Calculations on Ga2LaPt (Cmcm, no. 63) with DFT (r2SCAN) yield a bulk modulus B of 89 GPa. Calculations on Br24Li6Sn8Tl (C2, no. 5) with HSEsol yield a calculated electronic band gap of 1.79 eV. Calculations on Au2In3 (P63/mmc) with DFT (r2SCAN) yield a mass density of 10.58 g/cc, a formation energy with respect to competing phases of 2 meV per atom, a cohesive energy of the solid of 3.09 eV/atom and a D(EF) of 0.36 per eV per atom. Calculations on O18Si5Sr6Ti (C2, no. 5) with r²SCAN+rVV10 yield a mass density of 3.69 g/cc, a formation energy with respect to competing phases of 37 meV per atom and a cohesive energy of the solid of 6.38 eV/atom. Calculations on BiNd2Pr3Pt2 (Fmm2, no. 42) with DFT (r2SCAN) yield a mean atomic volume of 29.1 Å3/atom. With DFT (PBEsol), we obtain for LaNiZn(10-12) (P-62m, no. 189) (ISPIN = 1) an E_surf of 1.10 J/m^2. Calculations on Al2B4C4Ta3Ti5 (P63/mmc, no. 194) with DFT (r2SCAN) yield a mean atomic volume of 11.3 Å3/atom. Calculations on K2O4Zr (Pbcn, no. 60) with an optimally tuned hybrid (PBE-based) yield a tuned fraction of short-range exact exchange of 38.4 % and a position variance ⟨r²⟩ − ⟨r⟩² of the tuning Wannier function of 1.55 Å². With r²SCAN+U+rVV10, we obtain for CuGeO5Si (Pnma, no. 62) a heat of formation of -2.02 eV/atom. Calculations on CdO3Sn (R3c, no. 161) with DFT (r2SCAN) yield a heat of formation of -1.63 eV/atom. With the study of a defect in HSE06 (with r²SCAN+rVV10's lattice and size correction), we obtain for a F substitutional on N in CdN2Si (Pna21, no. 33) a HSE06 depth of the F donor level below the CBM of 0.39 eV and a deepest defect transition level measured from the nearer of the VBM and CBM (HSE06) of 0.46 eV. With r²SCANh, we obtain for ordered TiSn0.125Si1.875O6 (P1, no. 1) a heat of formation of -3.06 eV/atom. With DFT (r2SCAN), we obtain for NaTiSe4 (P21/c) a bulk modulus B of 22 GPa. Calculations on As4CsLaRu4 (Cmmm, no. 65) with DFT (r2SCAN) yield a bulk modulus B of 85 GPa. Calculations on Ac3O4 (P-3m1) with DFT (r2SCAN) yield a mean atomic volume of 20.7 Å3/atom. Calculations on K2SnTe5 (I4/mcm, no. 140) with G₀W₀@r²SCAN (with r²SCAN's spin-orbit coupling added) yield a calculated lowest direct G₀W₀ quasiparticle gap including SOC of 1.09 eV and a calculated Eg,dir − Eg (G0W0+SOC) of 0.04 eV. Calculations on As24GaGdGe15P8Zn15 (P1, no. 1) with DFT (r2SCAN) yield a heat of formation of -0.26 eV/atom. With r²SCAN+rVV10, we obtain for CsIr4Ga2Ge2 (I4/mmm) a mass density of 11.28 g/cc, a formation energy with respect to competing phases of 60 meV per atom, a cohesive energy of the solid of 5.32 eV/atom and a D(EF) of 0.39 per eV per atom. As measured, In2Te3 (F-43m) has a formation enthalpy of -47 kcal/mol (298 K). Calculations on Bi2Te3-type In2Te3 (R-3m, no. 166) with r²SCAN+rVV10 yield a heat of formation of -0.37 eV/atom. With RPA, on RPBE's structures, we obtain for Ga2Rh3Ti(001) (P4/nmm, no. 129) (sites: 2) a ΔE_ads of CO at the RPA level of 0.03 eV. With hybrid DFT (HSE06), we obtain for scheelite-type AsLaO4 a calculated electronic band gap of 6.26 eV. With r²SCAN+D4, we obtain for SSiTe (P21/c, no. 14) a heat of formation of -0.41 eV/atom. With DFT (r2SCAN), we obtain for GeSbTi (P4/nmm, no. 129) a mass density of 7.13 g/cc, a cohesive energy of the solid of 4.15 eV/atom and a D(EF) of 0.409 per eV per atom. Calculations on Ag16CdIIn15S15Se16 (P1, no. 1) with HSEsol yield a mean atomic volume of 25.7 Å3/atom.